With DFT (PBEsol), we obtain for Ba3SSe2 (C2/c) an atomic volume of 34.0 A^3/atom.

With PET-OMat-S (machine-learned potential), we obtain for HfTiMoPd (P4mm) an atomic volume of 17.1 A^3/atom.

With r²SCAN+rVV10, we obtain for monoclinic GaInCu<sub>2</sub>Se<sub>2</sub>Te<sub>2</sub> (C2) an atomic volume of 25.5 A^3/atom.

With MACE-MPA-0 (machine-learned potential), we obtain for orthorhombic Mo<sub>8</sub>NbTa (Cmmm) (biaxial ε<sub>∥</sub> = -1%, (001) plane) an atomic volume of 16.0 A^3/atom.

With DFT (PBEsol), we obtain for Al4NP2As (R3m) (at 6 GPa) an atomic volume of 17.3 A^3/atom.

With SevenNet-0 (machine-learned potential), we obtain for orthorhombic Rh<sub>2</sub>TaB<sub>4</sub> (Immm) (remark: doubtful: it relaxed to a cell whose proportions differ from the given one's by over 8%) an atomic volume of 9.8 A^3/atom.

With PET-OMAD-S (machine-learned potential), we obtain for monoclinic PbSnSi<sub>2</sub>CGe<sub>3</sub> (Cm) an atomic volume of 21.8 A^3/atom.

Calculations on monoclinic LuSbO<sub>4</sub> (P2/c) with AM05 yield an atomic volume of 12.5 A^3/atom.